Calculations on Ni3GaAl2 [P-3m1] with r²SCAN yield a formation energy from the elements of -0.6 eV/atom. With HSE06, we obtain for α-dysprosium(III) sulfide a B (HSE06) of 85 GPa, a shear modulus calculated with the HSE06 hybrid functional of 46 GPa and a Young's modulus calculated with HSE06 of 116 GPa. Calculations on the Pt/Pd(111) surface strained by −1% with RPBE with the computational hydrogen electrode yield an overpotential η of oxygen reduction of 0.501 V. With HSE with spin-orbit coupling, exact exchange interpolated by composition, we obtain for −2%-strained InAs an intervalley separation from Γ to the lowest X or L valley of 1.10 eV. With VASP (PBEsol), we obtain for SnS, doped with 10^19.7 cm⁻³ Na, grown at 380 °C with anion share 1 and 10^−4 bar of hydrogen, annealed at 350 °C (remark: hydrogen from H2 or its compound with the anion, whichever gives it the lower chemical potential) a log10 p (cm^-3) of 19.72, a decimal logarithm of the solubility in atoms per cubic centimetre of 20.27 and a dopant supersaturation of -0.192 eV. With HSE06, we obtain for CsRbH2 [P4/mmm] a theoretical band-gap energy of 3.5 eV. Calculations on Sc2In4N [Amm2] with r²SCAN yield a density of 6.58 g/cm3, a cohesive energy of the solid of 3.71 eV/atom and a density of states at the Fermi level of 0.407 per eV per atom. With r2SCAN+rVV10, we obtain for K3Au3As2 [P-3m1] a formation energy from the elements of -0.4 eV/atom. With r2SCAN+rVV10, we obtain for Pd2CuAg4Au2 [C2/m] a formation energy from the elements of -0.1 eV/atom. With r²SCAN, we obtain for ordered BaHf0.5Zr0.5O3 [Fm-3m] a theoretical band-gap energy of 3.9 eV. With r²SCAN, we obtain for KBa2VO5 [I4/mcm] a theoretical band-gap energy of 1.9 eV. Calculations on Bi2O2Se [I4/mmm] with HSE06 yield a theoretical direct band gap of 2.20 eV.